Simulation summary

Formula & Symmetry & Method & Remark & Total magnetic moment per atom [Bohr magnetons per atom] \\
\hline
Th$_4$Cr$_2$Ni$_2$Si$_6$CSe$_2$ & #139 & DFT (r2SCAN) & the magnetic order is undecided & 0.19 \\
rock-salt TiC & Fm-3m & DFT (r2SCAN) & - & 0.00 \\
orthorhombic perovskite strontium plumbate & - & DFT (r2SCAN) & - & 0.00 \\
Mn5FeCo2Ni4 & P4/mmm & DFT (r2SCAN) & - & 2.33 \\
Ge (germanium) & - & DFT (r2SCAN) & - & 0.00 \\
Ca$_2$SnO$_4$ (calcium orthostannate) & #55 & DFT (r2SCAN) & - & 0.00 \\
V2B3 & Cmcm & DFT (r2SCAN) & - & 0.00 \\
MgNb2MoB4 & P3m1 & DFT (r2SCAN) & - & 0.00 \\
Ni8Ga4N & P4/mmm & DFT (r2SCAN) & - & 0.00 \\
Hf$_3$B$_2$N$_2$ & #194 & DFT (r2SCAN) & - & 0.00 \\
HfOS (hafnium oxysulfide) & #198 & r2SCAN+rVV10 & - & 0.00 \\
TiTa$_2$C$_2$ & #166 & DFT (r2SCAN) & - & 0.00 \\